H2* → 2 H* on CO-precovered Mo(110) (12.5 CO/nm²), lateral cell area: 1.12 nm² | harmonic transition-state theory on optB88-vdW//rev-vdW-DF2 (remark: the same calculation in rev-vdW-DF2 missed its lab check on clean surfaces' barriers) | log10 of the forward rate constant in s⁻¹ (200 °C): -0.5 | log10 of the forward rate constant in s⁻¹ (300 °C): 1.3 | log10 of the forward rate constant in s⁻¹ (400 °C): 2.4 | log10 of the backward rate constant in s⁻¹ (300 °C, per site at unit coverages): 4.1 | log10 of the reaction probability per collision from the gas (300 °C, if the layer doesn't block it): -10.1
the reaction CCHC(C)CO* → CCHCC* + CO* on Ru(10-11) | harmonic transition-state theory on rev-vdW-DF2 (remark: this method missed its lab check on barriers) | log10 of the forward rate constant in s⁻¹ (200 °C): 8.1 | log10 of the forward rate constant in s⁻¹ (300 °C): 9.1 | log10 of the forward rate constant in s⁻¹ (400 °C): 9.8 | log10 of the backward rate constant in s⁻¹ (300 °C, per site at unit coverages): 2.4